At the optB88-vdW level, AlTlPAs in P3m1 shows a calculated electronic band gap of 0.16 eV. According to DFT (PBE), the (11-20) surface of PtCoO2 in R-3m (5.7 Å film) has an average DOS within approximately ±0.2 eV of the Fermi level of 0.636 states/eV per atom.